First-principles data

Crystal  Symmetry  Case  Method  Near-Fermi-level density of states (DOS, window half-width ≈ 0.2 eV) [states/eV per atom]
Mg4RhAg  P4/mmm  at 1.5 GPa  DFT-PBEsol  0.280
V4CuZn  P4/mmm, #123  -  LDA (VWN)  0.867
Ta4GeC2P  P-6m2, #187  -  rev-vdW-DF2  0.278
CaZn3Au4  P4/mmm, #123  -  HISS+SOC  0.238